Formula & Case & Theory & Remark & ⁶⁷Zn Fermi contact parameter a [MHz] & ⁶⁷Zn anisotropic hyperfine constant b (A∥ = a + 2b) [MHz] \\
\hline
wurtzite ZnO & Mg–vacancy complex (MgZn–VZn), charge -1, spin 1/2, about Cs symmetry, nucleus: Zn with 4 O at 1.96 to 1.99 Å, 4.81 Å from the atom with the most spin, mean of 2 alike & DFT-HSE06 & the isotropic part lacks core polarization & -1.45 & 0.30 \\